{"formula": "AlW", "sg": "No. 129", "case": "on the lattice of WSi", "xc": "TPSS", "near-Fermi-level density of states (DOS, window half-width ≈ 0.2 eV) [states/eV per atom]": 0.477, "average Fermi velocity [10⁵ m/s]": 4.572}
{"formula": "WPt2", "sg": "Cmcm", "xc": "GGA-PBEsol", "room-temperature resistivity [uOhm cm]": 21}
{"formula": "Au3VS3Se", "sg": "R3m", "xc": "PBEsol+DMFT", "largest paramagnetic-state d-shell local moment at long times [μB]": 0.101, "maximum instantaneous local moment of a d shell [μB]": 1.757}
{"formula": "Ge3SnO8", "sg": "Cmmm", "xc": "PET-OMat-S (machine-learned potential)", "volume per atom [Å³ per atom]": 10}
{"formula": "CuTa2W", "sg": "No. 225", "xc": "GGA-PBEsol", "lowest ω_opt(Γ) (< 0 if imaginary) [cm-1]": 132.8}
{"formula": "Au2MoPt2", "sg": "No. 164", "case": "+2% uniaxial strain along [1-100]", "xc": "r²SCAN", "near-Fermi-level density of states (DOS, window half-width ≈ 0.2 eV) [states/eV per atom]": 0.795, "strain energy Es [meV atom⁻¹]": 2.031, "longitudinal stress in uniaxial tension (+) or compression (−) [GPa]": 1.981}
{"formula": "Sc2AsS", "sg": "R-3m", "xc": "MACE-MPA-0 (machine-learned potential)", "stiffness matrix element C44 [GPa]": 77.22, "polycrystalline Poisson's ratio ν (Hill average)": 0.208, "longitudinal sound velocity vl (polycrystalline) [km/s]": 6.245, "shear sound speed (polycrystalline) [km/s]": 3.792, "Debye temperature ΘD from the average sound velocity [K]": 466.1}
{"formula": "Ca2MgNSb", "sg": "P4/mmm", "xc": "r²SCAN", "lowest ω_opt(Γ) (< 0 if imaginary) [cm-1]": 79.00}
{"formula": "TiIrCuGa", "sg": "F-43m", "xc": "WC", "theoretical energy gap [eV]": 0.0}
{"formula": "NiSn2", "sg": "Fm-3m", "xc": "DFT-LDA", "remark": "doubtful", "near-Fermi-level density of states (DOS, window half-width ≈ 0.4 eV) [states/eV per atom]": 0.358}
{"formula": "Y6O", "sg": "P-31m", "xc": "WC", "near-Fermi-level density of states (DOS, window half-width ≈ 0.2 eV) [states/eV per atom]": 1.473}
{"formula": "2H-S2W", "sg": "No. 194", "xc": "PBEsol on HSE06 bands with spin–orbit coupling", "orientation-averaged electron mobility at 300 K [cm2/V·s]": 213.6, "in-plane (basal) electron mobility at 300 K [cm2/V·s]": 214.0, "c-axis component of the electron mobility tensor at 300 K [cm2/V·s]": 212.9, "μe along the stress axis at 300 K [cm2/V·s]": 214.0, "mean electron mobility transverse to the applied stress at 300 K [cm2/V·s]": 213.4, "directionally averaged hole mobility at 300 K [cm2/V·s]": 865.7}
{"formula": "NbS8Sn3", "sg": "No. 164", "xc": "BEEF-vdW", "remark": "without LO-TO splitting", "highest Γ-point phonon frequency [cm-1]": 324}
{"formula": "OV2", "sg": "No. 164", "xc": "SevenNet-l3i5 (machine-learned potential)", "remark": "doubtful: it relaxed to a cell whose proportions differ from the given one's by over 8%", "lowest ω_opt(Γ) (< 0 if imaginary) [cm-1]": 245.2}
{"formula": "TiPtSi", "sg": "F-43m", "case": "at 8 GPa", "xc": "DFT-LDA", "volume per atom [Å³ per atom]": 16}
{"formula": "Ca2CdSe3", "sg": "No. 71", "xc": "GGA-PBEsol", "Debye temperature ΘD from the average sound velocity [K]": 184.2}